First-principles data

Q: What does r2SCAN with half a core hole give for an O atom (neighbours Ga at 1.93 Å (which has 4 O), Ga at 2.00 Å (5 O), In at 2.17 Å (5 O), In at 2.46 Å (5 O)) in amorphous InGaZnO_x (In/Ga/Zn molar ratio 3/2/1) (defect-free, melt-quenched sample 8, broadened by 1 eV, energy scale aligned to the experimental peak of ZnO) (remark: such values missed their lab check; a learned potential made the glass)?
A: The O K-edge absorption onset at a cross section of 0.25 Mb is 532.43 eV, the E_centroid (O K-edge XAS, 528–548 eV) is 538.46 eV, the oxygen K-edge absorption peak energy (1st of 3 peaks) is 534.7 eV, the energy of the 2nd of 3 peaks in the O K-edge XANES is 537.6 eV and the position of the 3rd of 3 oxygen K-edge X-ray absorption peaks is 546.4 eV.